- ZrGeSb (P4/nmm, No. 129), [001] axis strained uniaxially by -1%: DFT (LDA) electronic DOS in a window of about ±0.2 eV centered on the Fermi energy 0.347 states/eV per atom, strain-induced change in total energy 1.217 meV/atom, uniaxial stress (+ tensile, − compressive) -1.996 GPa
- SnPt<sub>6</sub>Nb (P4/mmm, No. 123): HSEsol+SOC electronic DOS in a window of about ±0.2 eV centered on the Fermi energy 0.484 states/eV per atom
- Pb2SiGe3 (Cm): SOGGA electronic DOS in a window of about ±0.2 eV centered on the Fermi energy 0.109 states/eV per atom
- SnCuCa<sub>2</sub>N (P4/mmm, No. 123): r2SCAN+D3(BJ) electronic DOS in a window of about ±0.2 eV centered on the Fermi energy 0.710 states/eV per atom